Relaxed structures from a DFT study of interstitial C near the interface of amorphous Al2O3 on amorphous InGaZn4O7

They can include metastable forms and reference structures, such as a clean host or a free molecule. Learned potentials proposed many of the starting structures, and made any amorphous part.

A periodic cell (Al52CGa11In11O155Zn44, charge +2), relaxed in r2SCAN:
274
Lattice="11 0 0 0 11 0 0 0 25.5228" pbc="T T T"
Al 3.617 1.338 0.011
Zn 0.568 1.32 0.148
O 5.578 3.89 0.134
O 8.594 7.787 0.249
Al 10.728 4.574 0.283
Zn 2.337 6.895 0.258
Zn 5.063 8.68 0.321
In 7.482 5.915 0.357
Ga 6.636 0.562 0.491
Zn 10.606 7.916 0.463
O 7.042 9.804 0.542
O 3.205 8.818 0.756
O 3.119 5.625 1.408
O 6.059 7.283 1.377
Zn 8.746 2.11 1.458
O 4.017 1.812 1.673
O 10.516 1.473 1.861
O 7.875 3.998 1.907
O 0.078 4.396 2.01
O 6.925 1.423 2.13
O 0.883 7.566 2.127
In 7.722 8.548 2.069
In 5.644 3.168 2.202
Zn 4.535 6.563 2.386
Zn 1.444 5.669 2.542
O 8.342 6.045 2.475
Zn 2.388 8.853 2.586
C 8.345 4.825 2.795
Zn 10.79 10.765 2.776
O 9.575 9.176 2.943
Ga 3.093 0.91 3.04
O 1.733 10.632 3.047
Zn 0.474 2.823 3.105
O 5.092 4.929 3.293
O 3.854 7.96 3.598
O 6.986 9.64 3.642
Zn 10.669 7.639 3.686
O 2.314 2.437 3.765
O 4.476 0.044 3.877
Zn 6.375 0.697 3.919
O 5.554 2.565 4.376
O 2.236 5.501 4.378
Zn 5.219 9.105 4.484
In 3.606 3.828 4.588
Ga 8.651 9.987 4.596
O 10.275 0.059 4.732
In 9.014 4.405 4.842
O 10.754 3.215 4.892
Zn 5.732 5.882 4.9
O 10.275 6.17 5.025
O 1.009 8.349 4.959
Zn 2.738 7.364 5.101
Zn 1.009 10.275 5.311
O 7.701 0.391 5.46
O 6.111 7.615 5.617
O 7.468 5.438 5.745
O 8.961 8.532 5.663
Zn 4.237 0.609 5.755
In 0.792 4.888 5.778
Zn 9.574 1.507 5.851
O 4.705 4.682 6.105
O 2.391 0.307 6.222
Ga 7.804 7.203 6.231
In 6.386 3.241 6.275
O 4.959 9.879 6.276
O 8.465 2.995 6.391
In 10.713 7.849 6.672
O 2.075 3.589 6.767
O 3.253 7.747 6.915
Zn 1.468 1.747 7.007
Zn 6.603 10.792 6.96
O 5.426 1.502 7.119
Zn 5.216 8.292 7.396
O 0.705 9.52 7.407
Zn 2.741 9.63 7.448
O 0.637 6.142 7.535
O 10.643 1.498 7.601
O 8.769 7.12 7.856
Zn 4.712 5.184 7.982
O 6.296 4.067 8.242
Zn 2.374 6.789 8.314
O 6.715 9.578 8.442
Zn 9.747 2.926 8.52
O 5.654 6.783 8.544
Zn 4.203 1.122 8.611
Ga 2.079 3.814 8.632
Zn 0.088 10.85 8.65
Zn 7.373 5.688 8.877
O 3.834 10.243 8.947
O 2.563 2.07 8.964
Zn 10.327 5.715 9.044
Zn 6.771 2.535 9.148
O 3.204 5.126 9.2
O 8.833 4.465 9.301
In 8.296 8.599 9.4
O 0.452 3.984 9.451
O 9.564 10.19 9.68
O 2.371 7.722 9.926
O 8.495 2.042 9.97
O 5.596 1.317 10.056
Zn 5.671 10.205 10.116
O 10.442 7.139 10.33
O 1.177 10.943 10.273
Zn 5.514 7.243 10.429
O 7.523 7.013 10.499
Ga 8.588 0.395 10.787
In 2.852 9.595 10.756
In 2.12 1.667 11.037
Ga 8.435 3.657 11.124
Ga 1.083 7.27 11.128
O 7.301 10.191 11.218
O 6.58 3.828 11.275
Zn 3.47 5.101 11.291
O 4.784 8.825 11.279
Zn 0.437 4.388 11.417
Ga 5.333 2.425 11.506
Zn 10.795 10 11.455
O 3.665 3.178 11.585
O 9.613 4.899 11.834
Zn 8.996 6.929 11.805
O 3.474 0.303 11.875
O 4.96 6.115 11.97
O 1.708 5.759 12.074
O 1.204 8.829 12.093
O 9.773 0.471 12.159
O 0.722 2.659 12.197
O 9.425 8.667 12.648
O 8.42 2.612 12.84
Zn 6.489 5.27 12.754
Zn 4.756 7.814 13.018
Zn 7.757 9.576 13.016
O 5.635 1.567 13.176
Ga 10.171 2.001 13.171
Al 4.105 0.499 13.481
O 8.017 6.212 13.593
Zn 0.013 8.582 13.731
Zn 9.676 5.256 13.805
O 3.012 7.507 13.867
Al 1.995 6.055 14.031
Ga 7.111 2.406 14.122
Zn 4.298 3.255 14.1
O 6.377 8.313 14.092
Zn 1.582 2.646 14.169
O 2.709 4.407 14.225
O 0.198 6.644 14.199
O 6.184 4.056 14.307
O 4.242 9.939 14.347
O 0.223 1.192 14.391
O 3.205 1.638 14.366
O 10.459 3.66 14.394
O 7.227 10.642 14.572
Al 2.872 8.88 14.95
O 1.258 9.595 14.869
Al 7.597 7.294 14.963
Al 5.819 9.748 15.24
Al 0.377 10.975 15.566
O 7.823 1.885 15.744
O 9.096 7.78 15.817
O 9.717 10.385 15.932
Al 8.149 0.176 15.953
Al 5.89 4.766 16.049
O 4.343 5.695 15.98
O 1.792 6.002 15.958
Al 0.145 6.702 16.036
Al 10.734 3.739 16.11
Al 2.939 4.45 16.133
O 1.475 3.248 16.246
O 4.605 3.252 16.152
O 6.834 6.359 16.218
O 5.345 0.152 16.526
O 10.085 5.383 16.558
O 3.211 8.379 16.593
O 6.441 8.903 16.678
O 7.385 4.131 16.974
Al 9.735 8.943 16.965
O 0.871 0.531 17.078
Al 4.835 1.774 17.084
O 0.332 8.168 17.072
O 9.842 2.826 17.249
Al 3.534 6.504 17.391
Al 1.605 1.989 17.521
Al 7.951 2.502 17.529
Al 8.533 5.353 17.519
O 7.753 0.052 17.705
Al 6.441 7.458 17.781
Al 1.925 8.631 17.816
O 3.278 1.524 17.908
O 3.069 4.736 17.904
Al 6.104 10.25 17.949
O 6.157 2.315 18.197
O 5.043 6.554 18.415
O 7.796 6.6 18.553
O 2.437 7.187 18.617
O 9.466 9.427 18.656
O 2.216 10.024 18.812
O 1.093 2.937 18.918
O 5.993 8.825 19.047
O 8.772 1.909 19.124
Al 10.189 3.068 19.097
O 9.178 4.574 19.075
Al 8.951 0.146 19.226
Al 3.325 0.33 19.214
O 5.085 0.117 19.29
Al 2.503 4.178 19.444
Al 5.737 3.104 19.7
O 6.457 4.694 20.049
O 1.15 5.292 20.048
Al 9.998 8.498 20.048
O 3.932 3.111 20.067
Al 8.195 5.617 20.133
Al 5.203 5.942 20.063
O 0.726 8.401 20.129
O 10.685 0.243 20.253
Al 2.025 6.957 20.312
Al 1.194 10.129 20.396
O 9.344 6.985 20.46
Al 5.037 8.669 20.532
O 7.759 10.811 20.542
O 3.586 5.592 20.631
O 2.465 0.41 20.768
Al 6.104 0.351 20.8
O 10.531 3.033 20.942
O 3.31 8.361 20.951
O 5.881 2.061 21.127
O 5.865 7.189 21.166
Al 0.588 4.358 21.394
Al 10.76 1.427 21.646
O 9.507 9.178 21.636
O 5.318 10.002 21.641
Al 4.218 2.623 21.804
O 2.2 3.751 22.033
O 8.378 5.535 22.01
O 1.834 6.646 22.119
Al 9.032 7.286 22.181
Al 8.418 10.5 22.204
O 0.975 10.035 22.348
O 9.259 1.127 22.515
Al 3.291 5.35 22.482
Al 2.364 0.299 22.555
Al 2.96 8.095 22.714
O 3.956 1.157 22.778
O 4.694 4.061 22.788
O 1.088 1.591 22.91
O 10.82 4.825 22.934
O 6.863 0.323 23.022
Al 5.955 7.259 23.027
O 4.199 6.861 23.139
O 7.657 7.885 23.071
Al 9.009 4.548 23.281
O 10.431 7.495 23.274
O 7.582 3.365 23.368
Al 10.626 9.305 23.358
Al 5.088 10.593 23.356
Al 7.936 1.652 23.549
O 3.276 9.852 23.481
Al 0.815 6.37 23.624
Al 1.646 3.243 23.74
Al 6.044 4.16 23.915
O 8.987 9.959 23.883
O 2.296 5.099 24.078
O 6.44 5.853 24.093
O 5.779 8.893 24.074
O 1.931 7.881 24.198
Al 7.719 8.932 24.543
O 2.997 2.745 24.785
O 0.331 3.118 25.004
Al 2.126 9.566 24.993
O 5.059 0.424 25.069
O 9.098 4.795 25.061
O 0.302 9.551 25.09
O 8.039 1.514 25.287
O 0.378 6.162 25.407
O 2.189 0.306 25.516
Zn 3.604 4.405 25.509

A periodic cell (Al52CGa11In11O155Zn44, charge +2), relaxed in r2SCAN:
274
Lattice="11 0 0 0 11 0 0 0 25.5228" pbc="T T T"
Zn 0.528 1.358 0.109
O 5.644 4.064 0.124
O 8.399 7.68 0.099
Zn 10.338 7.861 0.074
In 7.282 5.812 0.314
Al 10.65 4.604 0.354
Zn 2.152 7.026 0.45
Zn 5.088 8.649 0.382
Ga 6.568 0.472 0.487
O 6.94 9.695 0.594
O 3.239 8.892 0.763
Zn 8.65 1.995 1.449
O 3.054 5.606 1.354
O 6.046 7.109 1.46
O 3.859 1.788 1.684
O 10.492 1.577 1.814
O 6.815 1.336 2.107
O 0.004 4.498 2.129
In 7.816 8.402 2.098
O 1.158 7.56 2.177
O 8.257 3.85 2.286
In 5.319 3.074 2.399
Zn 4.468 6.448 2.389
Zn 2.549 8.916 2.636
Zn 1.548 5.666 2.656
O 9.133 6.862 2.708
Zn 10.834 10.963 2.817
O 9.521 9.565 2.868
C 7.209 3.921 3.039
Ga 3.045 0.892 3.131
O 1.712 10.606 3.107
Zn 0.395 2.769 3.173
Zn 10.669 7.98 3.356
O 4.582 4.842 3.474
In 9.505 5.09 3.648
Zn 6.336 0.397 3.735
O 3.844 7.804 3.687
O 6.983 9.413 3.69
O 4.438 10.831 3.708
O 2.166 2.385 3.818
O 7.369 4.503 4.164
Zn 5.231 8.932 4.421
O 5.071 2.342 4.58
O 1.843 5.449 4.586
Ga 8.713 10.09 4.562
O 10.359 3.422 4.742
O 10.328 0.248 4.798
In 3.281 3.792 4.901
Zn 5.603 5.723 4.871
O 0.832 8.338 4.925
Zn 2.54 7.295 5.114
O 7.624 0.457 5.261
Zn 1.016 10.33 5.325
O 9.667 6.079 5.51
Zn 4.408 0.569 5.63
O 6.501 7.105 5.725
O 9.033 8.802 5.822
Zn 9.51 1.674 5.884
In 0.363 4.815 6.013
O 2.555 0.294 6.13
In 6.303 3.059 6.248
O 4.708 4.604 6.194
Ga 8.243 7.158 6.157
O 5.12 9.713 6.168
O 1.928 3.579 6.736
O 3.315 7.728 6.835
In 10.798 8.022 6.795
Zn 6.726 10.72 6.883
O 8.221 2.57 7.015
Zn 1.616 1.622 7.085
O 5.498 1.33 7.16
Zn 5.415 8.161 7.321
Zn 2.954 9.637 7.357
O 0.881 9.651 7.4
O 10.764 1.571 7.578
O 0.672 6.229 7.553
O 8.954 7.196 7.909
Zn 4.745 5.097 8.07
O 6.297 3.995 8.246
Zn 2.47 6.816 8.286
O 6.771 9.541 8.399
Zn 9.77 2.94 8.538
Ga 2.055 3.829 8.619
O 5.642 6.743 8.6
Zn 4.287 1.156 8.658
Zn 0.132 10.927 8.657
Zn 7.061 2.32 8.796
O 2.624 2.103 8.932
O 3.906 10.27 8.93
Zn 7.279 5.599 9.027
Zn 10.275 5.818 9.04
O 3.181 5.134 9.194
O 8.845 4.519 9.317
O 0.44 4.03 9.426
In 8.34 8.62 9.429
O 9.623 10.225 9.672
O 2.391 7.754 9.897
O 5.774 1.365 9.981
O 8.619 2.074 10.036
Zn 5.723 10.227 10.071
O 1.219 0.004 10.282
O 10.466 7.196 10.364
O 7.536 7.032 10.516
Zn 5.529 7.292 10.455
In 2.885 9.628 10.711
Ga 8.639 0.411 10.806
In 2.182 1.715 11.048
Ga 8.46 3.689 11.117
Ga 1.123 7.301 11.121
O 7.36 10.171 11.177
O 6.633 3.949 11.291
Zn 3.487 5.125 11.293
O 4.811 8.874 11.278
Ga 5.457 2.498 11.391
Zn 0.448 4.422 11.399
O 3.752 3.203 11.534
Zn 10.847 10.04 11.459
O 3.554 0.333 11.798
O 9.638 4.934 11.844
Zn 9.016 6.948 11.82
O 4.954 6.154 11.985
O 1.729 5.786 12.07
O 1.249 8.863 12.084
O 9.787 0.457 12.213
O 0.742 2.687 12.179
O 9.442 8.681 12.664
O 8.444 2.641 12.842
Zn 6.503 5.321 12.765
Zn 4.751 7.858 13.015
Zn 7.779 9.599 13.011
O 5.684 1.614 13.098
Ga 10.189 2.027 13.165
Al 4.169 0.54 13.408
O 8.031 6.238 13.607
Zn 0.037 8.599 13.719
Zn 9.688 5.28 13.809
O 3.016 7.541 13.877
Zn 4.309 3.295 14.024
Al 2.011 6.084 14.043
Ga 7.118 2.437 14.1
O 6.38 8.338 14.081
Zn 1.592 2.669 14.169
O 2.702 4.427 14.223
O 0.218 6.665 14.218
O 3.23 1.672 14.264
O 6.181 4.081 14.304
O 4.249 9.981 14.309
O 0.234 1.233 14.404
O 10.469 3.686 14.396
O 7.218 10.669 14.556
Al 2.874 8.933 14.936
O 1.254 9.632 14.861
Al 7.591 7.321 14.965
Al 5.813 9.77 15.221
Al 0.363 -0.001 15.563
O 7.803 1.907 15.738
O 9.079 7.798 15.834
Al 8.132 0.2 15.944
O 9.702 10.412 15.926
Al 5.88 4.783 16.034
O 4.331 5.7 15.971
O 1.816 6.034 15.987
O 4.576 3.257 16.125
Al 10.725 3.753 16.114
Al 2.956 4.431 16.13
Al 0.159 6.719 16.051
O 1.468 3.258 16.247
O 6.816 6.378 16.208
O 5.322 0.169 16.513
O 10.088 5.403 16.57
O 3.202 8.425 16.582
O 6.424 8.922 16.662
O 7.37 4.152 16.97
Al 9.723 8.969 16.959
O 0.854 0.54 17.085
Al 4.81 1.79 17.066
O 0.324 8.202 17.066
O 9.823 2.843 17.251
Al 3.476 6.511 17.356
Al 1.578 2.005 17.527
Al 7.924 2.521 17.52
Al 8.518 5.377 17.514
O 7.727 0.069 17.698
Al 6.403 7.471 17.761
Al 1.918 8.666 17.803
O 3.255 1.541 17.898
O 3.051 4.736 17.906
Al 6.074 10.267 17.932
O 6.127 2.332 18.185
O 4.997 6.568 18.383
O 7.752 6.607 18.551
O 2.399 7.206 18.602
O 9.44 9.447 18.651
O 2.204 10.045 18.823
O 1.06 2.95 18.925
O 5.942 8.841 19.022
O 8.732 1.925 19.122
Al 10.155 3.08 19.098
O 9.152 4.594 19.077
Al 8.915 0.162 19.222
Al 3.3 0.366 19.219
O 5.057 0.135 19.286
Al 2.469 4.196 19.448
Al 5.704 3.098 19.699
O 6.416 4.694 20.047
Al 5.15 5.935 20.015
Al 9.97 8.521 20.041
O 3.896 3.101 20.062
O 1.097 5.306 20.052
Al 8.155 5.632 20.125
O 0.694 8.423 20.126
O 10.65 0.263 20.244
Al 1.975 6.978 20.298
Al 1.163 10.156 20.384
O 9.294 7.018 20.454
Al 4.973 8.672 20.495
O 7.724 10.794 20.541
O 3.534 5.583 20.602
Al 6.068 0.339 20.8
O 2.424 0.449 20.772
O 3.257 8.36 20.949
O 10.481 3.036 20.951
O 5.844 2.051 21.13
O 5.802 7.187 21.104
Al 0.536 4.363 21.398
O 9.524 9.199 21.649
O 5.261 9.99 21.628
Al 10.709 1.429 21.655
Al 4.17 2.606 21.791
O 2.152 3.748 22.017
O 8.382 5.538 22.011
O 1.782 6.661 22.114
Al 8.997 7.292 22.175
Al 8.351 10.457 22.21
O 0.932 10.075 22.333
Al 3.246 5.344 22.448
O 9.213 1.088 22.525
Al 2.308 0.318 22.563
Al 2.926 8.079 22.72
O 3.908 1.153 22.786
O 4.643 4.048 22.766
O 1.028 1.617 22.948
Al 5.907 7.268 22.944
O 7.578 7.986 22.919
O 6.803 0.297 23.014
O 10.781 4.813 22.966
O 4.165 6.837 23.099
Al 8.969 4.552 23.31
O 10.388 7.497 23.314
Al 10.577 9.344 23.307
Al 5.018 10.576 23.346
O 7.561 3.348 23.363
Al 7.882 1.623 23.542
O 3.222 9.84 23.467
Al 0.825 6.353 23.648
Al 1.615 3.285 23.756
Al 6.019 4.178 23.842
O 6.468 5.864 23.934
O 8.917 9.927 23.903
O 2.249 5.095 24.048
O 5.713 8.857 24.074
O 1.929 7.846 24.237
Al 7.597 8.905 24.495
O 2.998 2.773 24.782
O 0.254 9.52 25.044
Al 2.093 9.552 24.989
O 4.994 0.411 25.064
O 0.336 3.192 25.078
O 9.002 4.759 25.138
O 7.963 1.44 25.276
Zn 3.607 4.473 25.438
O 0.3 6.167 25.424
O 2.113 0.309 25.462
Al 3.548 1.326 25.516

A periodic cell (Al52CGa11In11O155Zn44, charge +3, net moment 1 μB), relaxed in r2SCAN:
274
Lattice="11 0 0 0 11 0 0 0 25.5228" pbc="T T T"
O 2.237 0.27 0.041
Al 3.606 1.376 0.063
O 5.441 3.526 0.107
Zn 3.546 4.245 0.138
Zn 0.642 1.286 0.207
O 8.707 8.092 0.298
Zn 5.001 9.315 0.259
Al 10.598 4.523 0.359
Ga 6.59 0.688 0.503
Zn 10.776 7.949 0.599
O 6.898 9.842 0.613
O 3.292 8.76 0.704
O 3.069 5.722 1.267
Zn 8.865 1.762 1.44
O 4.012 1.834 1.722
O 10.624 1.466 1.923
O 6.304 6.764 1.873
C 7.388 5.981 2.046
O 7.041 1.521 2.093
In 7.871 8.676 2.148
O 10.731 4.459 2.166
O 0.844 7.662 2.24
In 5.634 3.234 2.32
O 7.361 4.668 2.309
Zn 1.367 5.786 2.386
Zn 4.373 6.467 2.505
Zn 2.453 8.838 2.569
O 8.4 6.595 2.679
O 9.649 9.38 3.027
O 1.857 10.623 2.96
Zn 10.965 10.824 2.964
Ga 3.135 0.94 3.118
Zn 0.416 2.802 3.23
O 4.712 4.821 3.418
O 3.867 7.948 3.627
O 7.031 9.703 3.669
O 2.23 2.431 3.821
In 9.044 4.75 3.816
Zn 10.666 7.815 3.81
O 4.554 0.077 3.873
Zn 6.457 0.731 3.947
O 5.897 2.585 4.336
O 1.923 5.533 4.356
Zn 5.366 8.969 4.486
Ga 8.746 10.065 4.684
O 10.295 3.339 4.782
In 3.302 3.919 4.81
O 10.383 0.181 4.859
Zn 5.749 5.701 4.896
O 10.001 6.287 4.954
Zn 2.657 7.355 5.114
O 0.986 8.4 5.1
O 7.619 5.061 5.356
O 7.789 0.445 5.463
O 6.373 7.39 5.532
Zn 0.988 10.314 5.558
O 9.033 8.598 5.728
Zn 4.358 0.485 5.765
In 0.435 4.913 5.785
Zn 9.518 1.595 6.008
Ga 8.139 6.904 5.961
O 4.685 4.612 6.147
O 2.518 0.263 6.249
In 6.534 3.241 6.249
O 5.172 9.764 6.231
O 1.898 3.641 6.654
O 3.341 7.756 6.863
In 10.732 7.982 6.867
O 5.458 1.474 7.04
Zn 6.716 10.822 6.997
Zn 1.633 1.688 7.101
O 8.281 2.496 7.209
Zn 5.44 8.179 7.301
O 0.634 6.172 7.48
O 0.802 9.594 7.538
Zn 2.891 9.599 7.503
O 10.804 1.539 7.618
O 8.847 6.991 7.747
Zn 4.731 5.1 8.034
O 6.294 4.033 8.255
Zn 2.442 6.809 8.251
O 6.804 9.573 8.453
Zn 4.314 1.231 8.605
Zn 9.781 2.903 8.596
Ga 2.02 3.881 8.551
O 5.644 6.75 8.551
Zn 0.092 10.944 8.728
O 2.634 2.17 8.898
Zn 7.081 2.373 8.855
Zn 7.313 5.624 8.947
Zn 10.27 5.729 9.008
O 3.907 10.347 8.963
O 3.159 5.16 9.161
In 8.388 8.549 9.33
O 0.434 4.027 9.425
O 8.82 4.493 9.364
O 9.576 10.202 9.726
O 2.325 7.817 9.821
O 5.763 1.398 9.957
O 8.636 2.065 10.117
Zn 5.714 10.232 10.094
O 10.416 7.218 10.229
O 1.213 0.03 10.314
Zn 5.529 7.286 10.414
O 7.534 7.047 10.47
In 2.874 9.643 10.734
Ga 8.587 0.395 10.865
In 2.203 1.742 11.013
Ga 1.067 7.317 11.038
Ga 8.454 3.7 11.144
O 6.626 3.927 11.333
Zn 3.471 5.128 11.262
O 4.777 8.844 11.262
O 7.255 10.261 11.293
Ga 5.447 2.486 11.401
Zn 0.44 4.413 11.405
O 3.747 3.211 11.539
Zn 10.833 10.063 11.475
O 3.549 0.348 11.817
O 9.64 4.972 11.841
Zn 8.99 6.938 11.785
O 4.944 6.149 11.949
O 1.701 5.815 12.019
O 1.207 8.841 12.056
O 0.743 2.677 12.167
O 9.757 0.433 12.267
O 9.404 8.642 12.649
Zn 6.469 5.314 12.766
O 8.46 2.676 12.891
Zn 4.724 7.838 12.993
Zn 7.75 9.562 13.032
O 5.672 1.622 13.124
Ga 10.194 2.019 13.163
Al 4.154 0.539 13.432
O 7.994 6.216 13.622
Zn 0.006 8.579 13.691
Zn 9.66 5.282 13.801
O 2.997 7.532 13.87
Zn 4.311 3.283 14.024
Al 1.983 6.085 14
Ga 7.112 2.446 14.112
Zn 1.598 2.685 14.139
O 6.32 8.28 14.122
O 2.73 4.451 14.201
O 0.197 6.663 14.207
O 3.225 1.675 14.302
O 6.171 4.086 14.328
O 4.213 9.97 14.319
O 0.238 1.252 14.419
O 10.518 3.718 14.366
O 7.188 10.593 14.598
O 1.221 9.602 14.844
Al 2.847 8.913 14.935
Al 7.561 7.291 14.976
Al 5.761 9.724 15.237
Al 0.351 10.983 15.537
O 7.765 1.872 15.757
O 9.027 7.827 15.827
O 9.695 10.423 15.948
Al 8.104 0.167 15.952
O 4.367 5.734 16.019
O 1.798 6.009 15.961
Al 0.155 6.696 16.033
Al 10.728 3.774 16.083
Al 2.953 4.47 16.104
Al 5.871 4.754 16.055
O 1.475 3.272 16.231
O 4.57 3.266 16.154
O 6.904 6.332 16.302
O 5.292 0.157 16.518
O 10.048 5.41 16.556
O 3.174 8.409 16.592
O 6.265 8.851 16.709
Al 9.717 8.959 16.946
O 7.335 4.115 16.989
O 0.884 0.486 17.058
Al 4.799 1.777 17.079
O 0.302 8.164 17.066
O 9.836 2.827 17.195
Al 1.568 1.976 17.45
Al 3.518 6.517 17.415
Al 7.93 2.516 17.509
Al 8.439 5.412 17.463
O 7.684 10.963 17.694
Al 6.409 7.459 17.845
Al 1.887 8.631 17.798
O 3.23 1.548 17.917
O 3.052 4.752 17.891
Al 6.012 10.215 17.927
O 6.115 2.304 18.23
O 5.008 6.571 18.502
O 7.775 6.615 18.636
O 2.404 7.202 18.637
O 9.429 9.371 18.657
O 2.12 10.003 18.842
O 1.042 2.897 18.876
Al 10.15 3.049 19.031
O 9.105 4.521 19.02
O 8.78 1.851 19.05
O 5.987 8.831 19.119
O 4.968 0.09 19.235
Al 8.876 0.087 19.175
Al 3.213 0.327 19.202
Al 2.41 4.096 19.335
Al 5.655 3.132 19.702
O 1.181 5.242 20.048
Al 9.912 8.366 20.02
O 3.845 3.172 20.071
O 6.417 4.699 20.101
Al 8.189 5.546 20.128
Al 5.188 5.969 20.155
O 0.646 8.357 20.189
O 10.593 0.172 20.314
Al 2.008 6.93 20.333
Al 1.104 10.082 20.407
O 9.45 6.789 20.52
O 7.672 10.885 20.501
Al 4.984 8.682 20.571
Al 6.005 0.381 20.678
O 2.366 0.4 20.789
O 3.588 5.692 20.764
O 10.495 3.035 20.909
O 3.251 8.374 20.989
O 5.753 2.057 21.117
O 5.814 7.234 21.321
Al 0.587 4.331 21.388
O 9.164 9.007 21.53
Al 10.696 1.426 21.621
O 5.242 10.073 21.6
Al 4.093 2.663 21.815
O 2.174 3.711 22.09
O 8.306 5.478 22.066
Al 8.377 10.519 22.107
O 1.75 6.634 22.168
Al 8.984 7.238 22.201
O 0.911 9.961 22.391
O 9.181 1.159 22.467
Al 3.213 5.336 22.522
Al 2.28 0.303 22.577
Al 2.781 8.155 22.703
O 3.876 1.173 22.804
O 4.617 4.069 22.827
O 0.984 1.576 22.936
O 10.816 4.708 22.956
O 6.815 0.288 23.063
Al 9.006 4.348 23.169
Al 5.851 7.249 23.155
O 4.05 6.947 23.339
O 10.381 7.489 23.301
Al 5.027 10.67 23.274
O 7.474 3.306 23.352
O 7.694 7.6 23.433
Al 7.874 1.615 23.532
Al 10.626 9.275 23.488
O 3.222 9.852 23.497
Al 0.75 6.352 23.736
Al 1.524 3.257 23.779
O 8.967 9.961 23.778
Al 5.945 4.077 23.999
O 5.808 8.947 24.025
O 2.229 5.119 24.129
O 6.158 5.803 24.248
O 1.808 7.899 24.254
Al 7.682 9.069 24.56
O 2.865 2.708 24.811
O 9.05 4.568 24.97
Al 2.1 9.554 25.045
O 5.007 0.372 25.104
O 0.309 3.098 25.143
In 7.913 6.243 25.239
Zn 3.13 6.841 25.22
O 0.279 9.624 25.161
O 8.095 1.405 25.25
O 0.176 6.116 25.475
